First-principles data

- MgZnTh2N4 [Pmm2, #25]: revTPSS (remark: doubtful: it includes the strain energy of another functional's geometry) energy of mixing from MgThN2 and ZnThN2 in the Pmmn structure -6.164 meV/atom